Computed values

r2SCAN+rVV10 run on fluorinated bixbyite Y2O3(111) slab with 3.1 bridge-site F atoms per nm² of surface, surface Y atom (bonded to 5 O and F, and to O of the adsorbate; 1.2 Å below the adsorbate-free surface's top heavy atom) beside reacted MoO2Cl2 (split into ClMoO2 (on O and Y) and Cl (on Y)), coverage 0.52 per nm² (remark: other products may be lower) finished: minimum bond distance r_min(Y–O) = 2.16 Å, maximum Y–O bond length = 2.78 Å, yttrium–fluorine bond length = 2.33 Å, Y–O(ads) bond length = 2.55 Å